{"formula": "SnCu2Y", "sg": "#225", "xc": "PBEsol", "E_form [eV/atom]": -0.40}
{"formula": "RhKS2", "sg": "#166", "xc": "MACE-MPA-0 (machine-learned potential)", "E_form [eV/atom]": -0.50}
{"formula": "Cd2Mg3ZnTe6", "sg": "P1", "xc": "SevenNet-0 (machine-learned potential)", "E_form [eV/atom]": -0.70}
{"formula": "Ti2MoRu", "sg": "P4/mmm", "xc": "TM", "E_form [eV/atom]": -0.40}
{"formula": "Nb3Se2", "sg": "I4/mmm", "xc": "vdW-DF-cx", "remark": "doubtful: it includes the strain energy of another functional's geometry", "E_form [eV/atom]": -0.61}
{"formula": "AlMgCa", "sg": "#74", "xc": "AM05", "E_form [eV/atom]": -0.19}
{"formula": "LaRbSSe", "sg": "#160", "xc": "r2SCAN", "E_form [eV/atom]": -2.15}
{"formula": "ordered Cd0.8Zn0.2Te", "sg": "#44", "xc": "vdW-DF3-opt2", "remark": "doubtful: it includes the strain energy of another functional's geometry", "E_form [eV/atom]": -0.37}
{"formula": "Zn4STe3", "sg": "R3m", "xc": "r2SCAN+SOC", "remark": "doubtful: it includes the strain energy of another functional's geometry", "E_form [eV/atom]": -0.61}
{"formula": "Ir3Ru", "sg": "#65", "xc": "LDA", "remark": "doubtful: it includes the strain energy of another functional's geometry", "E_form [eV/atom]": -0.01}
{"formula": "GaTlAg2O4", "sg": "#164", "xc": "r2SCAN", "E_form [eV/atom]": -0.90}
{"formula": "ordered Zr0.5Ti0.5Zn2", "sg": "#216", "xc": "BEEF-vdW", "E_form [eV/atom]": -0.22}
{"formula": "SrPbZnO2ICl", "sg": "Cm", "xc": "PBEsol", "E_form [eV/atom]": -1.70}
{"formula": "GaB3N4", "sg": "#215", "xc": "LDA", "E_form [eV/atom]": -0.98}
{"formula": "NbSi5C6", "sg": "#156", "xc": "PBEsol", "E_form [eV/atom]": -0.10}
{"formula": "TiAg4Te4", "sg": "#121", "xc": "PET-OMAD-S+D3(BJ) (machine-learned potential)", "E_form [eV/atom]": -0.09}
{"formula": "Mg2Zn5S5Te2", "sg": "R3m", "xc": "PET-OMat-S (machine-learned potential)", "E_form [eV/atom]": -0.84}
{"formula": "YLiSe2", "sg": "#160", "xc": "TPSS", "remark": "doubtful: it includes the strain energy of another functional's geometry", "E_form [eV/atom]": -1.76}
{"formula": "AlGaSrTe4", "sg": "#125", "xc": "r2SCAN", "E_form [eV/atom]": -0.95}
{"formula": "Ba4SbSe2Br", "sg": "#139", "xc": "PET-OMAD-S (machine-learned potential)", "E_form [eV/atom]": -1.76}
{"formula": "K2H6SiO6", "sg": "#148", "xc": "RPA@r2SCAN", "E_form [eV/atom]": -1.64}
{"formula": "Cd3HgZn2Te3Se3", "sg": "Cm", "xc": "PBEsol", "E_form [eV/atom]": -0.42}
{"formula": "Al4Pd2Ir", "sg": "#65", "xc": "PET-OMat-S (machine-learned potential)", "E_form [eV/atom]": -0.79}
{"formula": "Ti2HfS3", "sg": "#190", "xc": "mBEEF", "E_form [eV/atom]": -1.51}
{"formula": "MoCaB4", "sg": "#191", "xc": "r2SCAN-L", "E_form [eV/atom]": -0.37}
{"formula": "ordered RhAsSe0.75S0.25", "sg": "#146", "xc": "LDA", "remark": "doubtful: it includes the strain energy of another functional's geometry", "E_form [eV/atom]": -0.65}
{"formula": "Al5GaAs5Sb", "sg": "#156", "xc": "PET-OMat-S (machine-learned potential)", "E_form [eV/atom]": -0.38}
{"formula": "Hf2Ca3O7", "sg": "#139", "xc": "WC", "E_form [eV/atom]": -3.39}
{"formula": "ZnLiBa4", "sg": "#123", "xc": "r2SCAN", "E_form [eV/atom]": -0.05}
{"formula": "ordered NaIn2I1.5Cl1.5", "sg": "#5", "xc": "SCAN", "remark": "doubtful: it includes the strain energy of another functional's geometry", "E_form [eV/atom]": -1.12}
{"formula": "Na2RbH2F", "sg": "#139", "xc": "HSE06", "E_form [eV/atom]": -0.98}
{"formula": "SnGaAu2Sr", "sg": "#44", "xc": "r2SCAN", "E_form [eV/atom]": -0.58}